{"compound": "PdPt₃Se₈", "space_group": "R-3m, no. 166", "method": "HSE06 + SOC", "intrinsic carrier density at 300 K [cm^-3]": 6.7e+18, "intrinsic carrier density at 600 K [cm^-3]": 3e+19, "intrinsic carrier density at 900 K [cm^-3]": 6.7e+19}
{"compound": "Pt₂SeS₃", "space_group": "C2/m, no. 12", "method": "HSE06 + SOC", "intrinsic carrier density at 900 K [cm^-3]": 4.5e+16}
{"compound": "gamma-palladium(II) chloride", "space_group": "P2₁/c, no. 14", "method": "r²SCAN + SOC", "remark": "The undoped crystal's own electrons and holes change the coefficient by 10 μV/K or more up to 10¹⁸ per cm³ at 600 K and up to 10¹⁹ at 900 K, and the second set's often at heavier doping and lower temperature too. Those values, of which some even have their sign reversed, hang on the gap, and on giving electrons and holes the same relaxation time. r2SCAN usually makes a gap too narrow. HSE06 gives these bands a gap of 2.08 eV", "intrinsic carrier density at 600 K [cm^-3]": 7.9e+16, "intrinsic carrier density at 900 K [cm^-3]": 2.4e+18}
{"compound": "Bi3CuS5", "space_group": "C2/m", "method": "r²SCAN + SOC", "remark": "The undoped crystal's own electrons and holes change the coefficient by 10 μV/K or more up to 10¹⁹ per cm³ at 300 K, up to 10²⁰ at 600 K and up to 10²⁰ at 900 K, and the second set's often at heavier doping and lower temperature too. Those values, of which some even have their sign reversed, hang on the gap, and on giving electrons and holes the same relaxation time. r2SCAN usually makes a gap too narrow. HSE06 gives these bands a gap of 0.38 eV", "intrinsic carrier density at 300 K [cm^-3]": 4e+18, "intrinsic carrier density at 600 K [cm^-3]": 3.2e+19, "intrinsic carrier density at 900 K [cm^-3]": 8.4e+19}
{"compound": "Bi₂GeSe₄", "space_group": "R3m, no. 160", "method": "HSE06 + SOC", "intrinsic carrier density at 300 K [cm^-3]": 6.7e+18, "intrinsic carrier density at 600 K [cm^-3]": 3e+19, "intrinsic carrier density at 900 K [cm^-3]": 6.5e+19}
{"compound": "Ga₄SbAs₃", "space_group": "P-43m, no. 215", "method": "HSE06 + SOC", "intrinsic carrier density at 600 K [cm^-3]": 8.5e+15, "intrinsic carrier density at 900 K [cm^-3]": 1.7e+17}
{"compound": "black phosphorus", "space_group": "Cmce, no. 64", "method": "HSE06 + SOC", "intrinsic carrier density at 300 K [cm^-3]": 1.6e+15, "intrinsic carrier density at 600 K [cm^-3]": 2.8e+17, "intrinsic carrier density at 900 K [cm^-3]": 2.4e+18}
{"compound": "BiTeSe", "space_group": "C2/m, no. 12", "method": "HSE06 + SOC", "intrinsic carrier density at 300 K [cm^-3]": 9.9e+15, "intrinsic carrier density at 600 K [cm^-3]": 1.2e+18, "intrinsic carrier density at 900 K [cm^-3]": 9.4e+18}
{"compound": "MgCd4Se5", "space_group": "R3m", "method": "r²SCAN + SOC", "intrinsic carrier density at 900 K [cm^-3]": 1.3e+16}
{"compound": "HfZr₂Ni₃PdAs₄", "space_group": "Pm, no. 6", "method": "HSE06 + SOC", "intrinsic carrier density at 300 K [cm^-3]": 3.6e+20, "intrinsic carrier density at 600 K [cm^-3]": 4.1e+20, "intrinsic carrier density at 900 K [cm^-3]": 5.1e+20}
{"compound": "TiS₅", "space_group": "Cmcm, no. 63", "method": "HSE06 + SOC", "intrinsic carrier density at 300 K [cm^-3]": 2.2e+18, "intrinsic carrier density at 600 K [cm^-3]": 1e+19, "intrinsic carrier density at 900 K [cm^-3]": 2.3e+19}
{"compound": "HfTiS₄", "space_group": "P2/m, no. 10", "method": "r²SCAN + SOC", "remark": "The undoped crystal's own electrons and holes change the coefficient by 10 μV/K or more up to 10¹⁹ per cm³ at 600 K and up to 10¹⁹ at 900 K, and the second set's often at heavier doping and lower temperature too. Those values hang on the gap, and on giving electrons and holes the same relaxation time. r2SCAN usually makes a gap too narrow. HSE06 gives these bands a gap of 1.08 eV", "intrinsic carrier density at 300 K [cm^-3]": 1.6e+15, "intrinsic carrier density at 600 K [cm^-3]": 1e+18, "intrinsic carrier density at 900 K [cm^-3]": 1.2e+19}
{"compound": "Ca5Sb3F", "space_group": "I4/mcm", "method": "r²SCAN + SOC", "remark": "The undoped crystal's own electrons and holes change the coefficient by 10 μV/K or more up to 10¹⁹ per cm³ at 900 K, and the second set's often at heavier doping and lower temperature too. Those values hang on the gap, and on giving electrons and holes the same relaxation time. r2SCAN usually makes a gap too narrow. HSE06 gives these bands a gap of 0.81 eV", "intrinsic carrier density at 600 K [cm^-3]": 9.2e+16, "intrinsic carrier density at 900 K [cm^-3]": 1.5e+18}
{"compound": "Pd₃PtS₄", "space_group": "P4₂/m, no. 84", "method": "r²SCAN + SOC", "remark": "The undoped crystal's own electrons and holes change the coefficient by 10 μV/K or more up to 10¹⁹ per cm³ at 300 K, up to 10²⁰ at 600 K and up to 10²⁰ at 900 K, and the second set's often at heavier doping and lower temperature too. Those values, of which some even have their sign reversed, hang on the gap, and on giving electrons and holes the same relaxation time. r2SCAN usually makes a gap too narrow. HSE06 gives these bands a gap of 0.76 eV", "intrinsic carrier density at 300 K [cm^-3]": 6.5e+18, "intrinsic carrier density at 600 K [cm^-3]": 3.8e+19, "intrinsic carrier density at 900 K [cm^-3]": 9.4e+19}
{"compound": "Ag2Ga2TeS3", "space_group": "C2", "method": "r²SCAN + SOC", "intrinsic carrier density at 900 K [cm^-3]": 1.7e+16}
{"compound": "Li2BaCd2Ge2", "space_group": "R-3m", "method": "r²SCAN + SOC", "remark": "The undoped crystal's own electrons and holes change the coefficient by 10 μV/K or more up to 10²¹ per cm³ at 300 K, up to 10²¹ at 600 K and up to 10²¹ at 900 K, and the second set's often at heavier doping and lower temperature too. Those values, of which some even have their sign reversed, hang on the overlap, and on giving electrons and holes the same relaxation time. r2SCAN can close a real gap. HSE06 gives these bands no gap", "intrinsic carrier density at 300 K [cm^-3]": 9.7e+20, "intrinsic carrier density at 600 K [cm^-3]": 1e+21, "intrinsic carrier density at 900 K [cm^-3]": 1.1e+21}
{"compound": "IrSF", "space_group": "P3m1, no. 156", "method": "r²SCAN + SOC", "remark": "The undoped crystal's own electrons and holes change the coefficient by 10 μV/K or more up to 10¹⁸ per cm³ at 900 K, and the second set's often at heavier doping and lower temperature too. Those values hang on the gap, and on giving electrons and holes the same relaxation time. r2SCAN usually makes a gap too narrow. HSE06 gives these bands a gap of 1.90 eV", "intrinsic carrier density at 600 K [cm^-3]": 4.1e+15, "intrinsic carrier density at 900 K [cm^-3]": 3.4e+17}
{"compound": "W3MoS8", "space_group": "P-6m2", "method": "r²SCAN + SOC", "remark": "The undoped crystal's own electrons and holes change the coefficient by 10 μV/K or more up to 10¹⁸ per cm³ at 900 K, and the second set's often at heavier doping and lower temperature too. Those values hang on the gap, and on giving electrons and holes the same relaxation time. r2SCAN usually makes a gap too narrow", "intrinsic carrier density at 600 K [cm^-3]": 8.6e+15, "intrinsic carrier density at 900 K [cm^-3]": 3.5e+17}
{"compound": "Sr3P4", "space_group": "Fdd2", "method": "r²SCAN + SOC", "remark": "The undoped crystal's own electrons and holes change the coefficient by 10 μV/K or more up to 10¹⁸ per cm³ at 900 K, and the second set's often at heavier doping and lower temperature too. Those values hang on the gap, and on giving electrons and holes the same relaxation time. r2SCAN usually makes a gap too narrow. HSE06 gives these bands a gap of 1.49 eV", "intrinsic carrier density at 600 K [cm^-3]": 6.5e+15, "intrinsic carrier density at 900 K [cm^-3]": 4.4e+17}
{"compound": "BaPdAs₂", "space_group": "Cmcm, no. 63", "method": "r²SCAN + SOC", "remark": "The undoped crystal's own electrons and holes change the coefficient by 10 μV/K or more up to 10²¹ per cm³ at 300 K, up to 10²¹ at 600 K and up to 10²¹ at 900 K, and the second set's often at heavier doping and lower temperature too. Those values, of which some even have their sign reversed, hang on the overlap, and on giving electrons and holes the same relaxation time. r2SCAN can close a real gap. HSE06 gives these bands no gap", "intrinsic carrier density at 300 K [cm^-3]": 2.2e+21, "intrinsic carrier density at 600 K [cm^-3]": 2.2e+21, "intrinsic carrier density at 900 K [cm^-3]": 2.3e+21}
{"compound": "TiSe₃ (titanium triselenide)", "space_group": "P2₁/m, no. 11", "method": "HSE06 + SOC", "intrinsic carrier density at 300 K [cm^-3]": 4.7e+15, "intrinsic carrier density at 600 K [cm^-3]": 1.3e+18, "intrinsic carrier density at 900 K [cm^-3]": 1.1e+19}
{"compound": "orthorhombic Ca₃AsN", "method": "HSE06 + SOC", "intrinsic carrier density at 900 K [cm^-3]": 1.7e+15}
{"compound": "C₁₀H₈AgN₃O₂", "space_group": "P2/c, no. 13", "method": "r²SCAN + SOC", "remark": "The undoped crystal's own electrons and holes change the coefficient by 10 μV/K or more up to 10¹⁹ per cm³ at 900 K, and the second set's often at heavier doping and lower temperature too. Those values hang on the gap, and on giving electrons and holes the same relaxation time. r2SCAN usually makes a gap too narrow. HSE06 gives these bands a gap of 2.16 eV", "intrinsic carrier density at 600 K [cm^-3]": 2.6e+16, "intrinsic carrier density at 900 K [cm^-3]": 1.3e+18}
{"compound": "Tb₃WB₇", "space_group": "Cmcm, no. 63", "method": "HSE06", "intrinsic carrier density at 300 K [cm^-3]": 1.7e+20, "intrinsic carrier density at 600 K [cm^-3]": 3.2e+20, "intrinsic carrier density at 900 K [cm^-3]": 5.4e+20}
{"compound": "Sn3As2S6", "space_group": "P-3", "method": "HSE06 + SOC", "intrinsic carrier density at 600 K [cm^-3]": 3.8e+16, "intrinsic carrier density at 900 K [cm^-3]": 8.5e+17}
{"compound": "ZnAs2", "space_group": "P21/c", "method": "HSE06 + SOC", "intrinsic carrier density at 600 K [cm^-3]": 3.2e+15, "intrinsic carrier density at 900 K [cm^-3]": 1.4e+17}
{"compound": "Cu₂GaAlS₄", "space_group": "I-42m, no. 121", "method": "r²SCAN + SOC", "intrinsic carrier density at 900 K [cm^-3]": 2.3e+16}
{"compound": "Ba₂Cu₂S₃", "space_group": "C2/m, no. 12", "method": "r²SCAN + SOC", "remark": "The undoped crystal's own electrons and holes change the coefficient by 10 μV/K or more up to 10¹⁸ per cm³ at 600 K and up to 10¹⁹ at 900 K, and the second set's often at heavier doping and lower temperature too. Those values, of which some even have their sign reversed, hang on the gap, and on giving electrons and holes the same relaxation time. r2SCAN usually makes a gap too narrow. HSE06 gives these bands a gap of 1.49 eV", "intrinsic carrier density at 600 K [cm^-3]": 1.3e+17, "intrinsic carrier density at 900 K [cm^-3]": 2.3e+18}
{"compound": "AgBiIn₄S₈", "space_group": "R3m, no. 160", "method": "HSE06 + SOC", "intrinsic carrier density at 600 K [cm^-3]": 1e+17, "intrinsic carrier density at 900 K [cm^-3]": 1.5e+18}
{"compound": "Ca₂VN₃", "space_group": "C2/c, no. 15", "method": "r²SCAN + SOC", "intrinsic carrier density at 900 K [cm^-3]": 2.6e+15}
{"compound": "La₃SbO₃", "space_group": "C2/m, no. 12", "method": "r²SCAN + SOC", "remark": "The undoped crystal's own electrons and holes change the coefficient by 10 μV/K or more up to 10¹⁸ per cm³ at 900 K, and the second set's often at heavier doping and lower temperature too. Those values hang on the gap, and on giving electrons and holes the same relaxation time. r2SCAN usually makes a gap too narrow. HSE06 gives these bands a gap of 1.26 eV", "intrinsic carrier density at 600 K [cm^-3]": 1.9e+16, "intrinsic carrier density at 900 K [cm^-3]": 9.1e+17}
{"compound": "Zr2Ru3Sb2", "space_group": "R3m", "method": "HSE06 + SOC", "intrinsic carrier density at 900 K [cm^-3]": 3.9e+17}